At the r2SCAN+rVV10 level, Sr2NI (space group R-3m) shows a pressure derivative of the band gap of -34.8 meV/GPa, a calculated hydrostatic deformation potential of the gap (dE_g/dlnV) of 1.68 eV, a calculated logarithmic volume derivative of the minimum direct bandgap of 1.68 eV and an inverse volume compressibility of 48.4 GPa.